DFT results

Within DFT (PBEsol), Li2NbBiO6 [R3] (-1.5% biaxial strain in the (0001) plane) is found to have a theoretical smallest direct gap of 1.654 eV.